1. complexation reaction [PbCl2(H2O)] + Cl⁻ ⇌ [PbCl3]⁻ + H2O in aqueous solution: ωB97M-V/C-PCM//B3LYP-D4 with no outer waters (remark: the same calculation in ωB97M-V/SMD missed its lab check) log10 of the binding constant at 25 °C 6.9
2. gas-phase reaction SiMe3(NC4H8) + HF → SiMe3F + pyrrolidine, NC4H8: pyrrolidino: transition-state theory on CCSD(T)//PBE0-D3(BJ) (remark: not checked against measurements; the barrier from the reactants' complex may be much higher) log10 of the rate per molecule in s⁻¹ under 100 Pa of the co-reactant (200 °C) 0.1, log10 of the rate per molecule in s⁻¹ under 100 Pa of the co-reactant (300 °C) 0.4, log10 of the rate per molecule in s⁻¹ under 100 Pa of the co-reactant (400 °C) 0.7
3. rhenium atom replacing hafnium in a free-standing 1T-HfSe2 monolayer: r2SCAN+rVV10 most stable charge with Fermi level in mid gap 0.00 e
4. gaseous ZnCl2(thf)⁻, doublet, anion of: dichloro(tetrahydrofuran)zinc: ωB97X-D3(BJ) zero-point energy 3.294 eV
5. gas-phase reaction HfCpCl3 → HfCl3 + Cp: ωB97M(2)//PBE0-D3(BJ) (remark: not checked against measurements) reaction enthalpy at 298 K 450.9 kJ/mol
6. θ-Al2O3 [C2/m], V_Al defect, charge 0, spin 3/2, on the Al site with 4 O at a mean 1.77 Å, about C2 symmetry, nucleus: O with 4 Al at 1.81 to 2.03 Å, 2.63 Å from the atom with the most spin, mean of 4 alike: hybrid DFT (HSE06) (remark: the ground state is unsure) isotropic ¹⁷O hyperfine coupling a -2.16 MHz, axial ¹⁷O hyperfine coupling b (A∥ = a + 2b) -1.81 MHz, quadrupole coupling eQVzz/h of ¹⁷O -0.99 MHz, field-gradient asymmetry η 0.64, net spin on the atom (in its Voronoi cell) 0.028 electrons, net s spin on the atom (in its PAW sphere) 0.001 electrons
7. InGaZnO4 (space group R3m) doped with 1.4×10²¹ cm⁻³ Ti on 11.1% of the Zn sites, periodically doped crystal, Ga and Zn segregated by layer, neutral dopants, cell held at the pristine r2SCAN size and shape, no spin-orbit interaction: LAK on r2SCAN geometries (remark: not checked against measurements; one dopant per cell can't show mixed charge states) number of free electrons per dopant 1
8. gaseous RuOI, name: iodooxoruthenium: B2GP-PLYP-D3(BJ)//ωB97X-D3(BJ) (remark: not checked against measurements; a ground state's spin is unsure; lacks the spin-orbit correction) vertical ionization energy 9.21 eV
9. amorphous Ga-Zn oxide (Ga:Zn = 1:1), Zn atom (bonded to 4 O at 1.92 to 2.08 Å), defect-free, quenched sample 1: r2SCAN with semicore states (remark: such values missed their lab check; a learned potential made the glass) quadrupole coupling C_Q of ⁶⁷Zn 21.0 MHz
10. amorphous indium gallium oxide with an atomic In:Ga ratio of 3:1, In atom (bonded to 6 O at 2.07 to 2.60 Å), defect-free, melt-quenched sample 3: LAK on r2SCAN geometries (remark: such values missed their lab check, which had only other elements; a learned potential made the glass) quadrupole coupling C_Q of ¹¹⁵In 230 MHz
11. isolated neutral Y–Cd diatomic system, energies in the center-of-mass system, collision at zero impact parameter, lowest state found: scalar-relativistic CCSD(T) (remark: not checked against measurements) distance of closest approach (at 3 eV) 2.196 Å, distance of closest approach (at 10 eV) 1.825 Å, distance of closest approach (at 30 eV) 1.503 Å, distance of closest approach (at 100 eV) 1.182 Å, distance of closest approach (at 300 eV) 0.928 Å, distance of closest approach (at 1000 eV) 0.688 Å
12. otherwise clean GaN(11-20), reaction H2(g) + Cl* → H* + HCl(g) (exchange with a surface group; the molecule's H atom bonds to the surface group's Cl atom, and the rest of the molecule stays on the surface) at a surface Ga atom, a neighbouring N bears H, 1.14 nm² cell: r2SCAN+rVV10 (remark: not checked against measurements) adsorption energy before reaction (negative if bound) -0.20 eV, reaction energy (from the separated reactants to the separated products) 1.20 eV, reaction energy (from the separated reactants to the adsorbed products, before desorption) 0.45 eV, desorption energy of the gaseous product 0.75 eV
13. TaC [Fm-3m], Co_C defect: optB86b-vdW on r2SCAN geometries (remark: not checked against measurements) solution energy (against bulk Co and diamond) 2.79 eV
14. AbbA BccB stacking configuration of a parallel InSe bilayer, biaxial strain ε = +4%, site order: bottom to top, uppercase = anion: HSE06 on r2SCAN+rVV10 geometries (remark: not checked against measurements) valence band maximum relative to the vacuum above (at 0.15 of the way from Γ to K) -5.946 eV, share of the valence band maximum on layer 1 from the bottom 53 %, share of the valence band maximum on layer 2 from the bottom 47 %, conduction band minimum relative to the vacuum above (at Γ) -4.806 eV, share of the conduction band minimum on layer 1 from the bottom 46 %, share of the conduction band minimum on layer 2 from the bottom 54 %
15. reaction LaS(g) → La(g) + S(g): ωB97M-V//ωB97X-D3(BJ) (remark: not checked against measurements; includes a large, rough spin-orbit shift; an atom's spin-orbit lowering may be too small) bond dissociation energy at 0 K 5.61 eV
16. InGaZnO4 (R3m) doped with zirconium to 7.7×10²⁰ atoms/cm³ (6.25% of the gallium sites), periodically doped crystal, Ga and Zn segregated by layer, neutral dopants, cell held at the pristine r2SCAN size and shape, no spin-orbit interaction: LAK on r2SCAN geometries (remark: the same calculation in HSE06 missed its lab check) Fermi level above the valence band edge 2.989 eV, rise of the absorption edge 1.019 eV, optical effective mass of the electrons 0.402 m_e, unscreened plasma energy 1.62 eV
17. B2 ScAl: DFT-PBEsol lattice constant a 3.3449 Å; vs measured: a = 3.45 Å (CsCl type, 298 K)
18. Al0.25Ga0.75N capped with SiO2 on its polar surfaces, mean line of the regular Ga atoms inside the Al0.25Ga0.75N in a stack: PBEsol on HSE06 geometries (remark: one small model of the interface) standard deviation over atoms of the initial-state Ga 2p shift 0.10 eV
19. intermediate (INT) along the aqueous-phase pathway for Si–N bond breaking by the OH⁻ anion in the Si(CH3)(OH)2-NHSiH3 cluster model of SiCN, 3 further explicit waters, etchant at 1 mol/L, associative path; at this point: adduct: ωB97M-V/SMD//B3LYP-D4 Si-N Wiberg bond order (bond to the leaving group) 0.69, intrinsic atomic orbital charge on the central Si 1.72 e, intrinsic atomic orbital charge on the leaving N -1.15 e
20. amorphous indium zinc oxide with an atomic In:Zn ratio of 1:1, In atom (with a share of the trapped electrons; neighbours O at 2.21, 2.22, 2.24, 2.40 and 2.46 Å; nearest metal Zn at 3.02 Å; 2.93 Å from the defect) at interstitial H (charge -1; as a hydroxyl; nearest metals In at 2.6 Å, Zn at 2.6 Å, In at 2.6 Å, Zn at 2.7 Å and In at 2.9 Å): LAK ΔSCF on r2SCAN geometries (remark: not checked against measurements; a learned potential made the glass; it may ionize in a larger cell; metals trap two of the electrons, and in HSE06 such forms are almost never as stable as charge +1; without the cell's charged background, about 0.2 eV higher per unit of positive charge) core-level In 3d binding-energy shift (relative to its element's mean in the defect-free film) -0.23 eV
21. reaction 2 MoO2Cl2(g) + SiH(CH3)3(g) → Mo(s) + MoOCl2(g) + SiCl2(g) + 3 CO(g) + 5 H2(g): ωB97M(2) with measured sublimation enthalpies (remark: the same calculation in ωB97M-V missed its lab check) reaction enthalpy at 298 K 7.06 eV
22. c-In2O3, Au_i defect, growth conditions chosen to minimise the dopant's formation energy, Au chemical potential 0 eV referenced to the element: r2SCAN with HSE06 band edges (remark: a lower state may be missing; not checked against measurements) formation energy with Fermi level at valence band top (charge +2) 0.94 eV, formation energy with Fermi level at valence band top (charge +1) 1.92 eV, formation energy with Fermi level in mid gap 3.22 eV
23. amorphous SiO2 with 4.1 OH per nm², etch step (*O)2Si(OH)2 + H2O(g) + H2O(g) → (*O)Si(OH)3 + *OH + H2O(g) (H2O breaking the Si-O back bond, with a second H2O as the proton's relay; once the site has reacted with 1 H2O), at the Si that starts bonded to O at 1.61, O at 1.63, O at 1.63 and O at 1.63 Å, whose 1.63 Å bond breaks, 1.45 nm² cell: transition-state theory on HSE06-D3(BJ)//r2SCAN+rVV10 with a ωB97M-V cluster correction (remark: r2SCAN+rVV10 missed its lab check on barriers; a barrierless path may exist; one patch of a glass that a learned potential made; one site of one small amorphous model; the surface is metastable, as it has a lower form) log10 of the rate constant of crossing the barrier in s⁻¹ (from the adsorbed state, 25 °C) -11.8, log10 of the rate constant of crossing the barrier in s⁻¹ (from the adsorbed state, 250 °C) -1.5, log10 of the rate constant of crossing the barrier in s⁻¹ (from the adsorbed state, 600 °C) 4.0
24. vanadium on Mo's site beside O on S's site in free-standing monolayer 2H-MoS2: hybrid DFT (HSE06) (remark: not checked against measurements) binding energy (positive if they attract) (between neutral defects) 0.22 eV
25. β-Si3N4(0001) with 6.0 Si-H and 6.0 NH per nm², reaction Si-H* + SiMe3(NMe2) → Si-SiMe3* + HNMe2 (SiMe3(NMe2) = (dimethylamino)trimethylsilane), 1.50 nm² cell, gas at 10 Pa: transition-state theory on HSE06-D3(BJ)//r2SCAN+rVV10 (remark: r2SCAN+rVV10 missed its lab check on sticking probabilities; with estimated vibrations) log10 of the rate constant of the reaction from the adsorbed state in s⁻¹ (250 °C) -14.3
26. Ru [P63/mmc], Mo on Ru's site: optB86b-vdW on r2SCAN geometries (remark: not checked against measurements) solution energy (against bulk Mo) -0.26 eV
27. RuH + O channel of gas-phase Ru(O)H dissociation: CCSD(T)//ωB97X-D3(BJ) (remark: not checked against measurements; some of this molecule's thresholds have a large triples correction) bond dissociation energy at 0 K 4.99 eV
28. gaseous TiCp2Me, name: bis(cyclopentadienyl)(methyl)titanium: ωB97X-D3(BJ) Hirshfeld charge on the Ti atom 0.30 e, Hirshfeld charge on each cyclopentadienyl ligand -0.03 e, Hirshfeld charge on the methyl ligand -0.24 e, Hirshfeld spin population on the Ti atom 0.89, Hirshfeld spin population on each cyclopentadienyl ligand 0.06, Hirshfeld spin population on the methyl ligand 0.00
29. initially bare wurtzite ZnO(10-10) after replacing 1.5 O per nm² with S, periodic surface cell, 1.34 nm² in area: rev-vdW-DF2//r2SCAN+rVV10 shift of the vacuum level from the unmodified surface (against the potential deep in the slab) 0.19 eV
30. CH-on-Te defect in unsupported monolayer GaTe: hybrid DFT (HSE06) (remark: such sites, shapes and spins missed their lab check) net spin moment (charge 0) 1 μB, net spin moment (charge -1) 0.0 μB
31. dissociation of an isolated SrI2 molecule into SrI and I⁻ upon capture of a free electron: ωB97M-V//ωB97X-D3(BJ) (remark: not checked against measurements) thermochemical threshold energy at 0 K 0.76 eV
32. amorphous Si-O-C network in which 9% of the atoms are C and none are H (model stoichiometry Si42C10O64), one CH4 molecule, saddle-point configuration at one amorphous cell's Si9O9 ring bottleneck, nearest atom 2.44 Å from the center in the gas-free matrix, minimum penetrant–matrix distance H–O 2.21 Å: r2SCAN+rVV10 (remark: the glass is a bond-switching model) Bader charge of the molecule 0.02 e, longest bond length in the molecule 1.088 Å, largest displacement of an atom of the glass 0.27 Å, strain energy of the glass 0.27 eV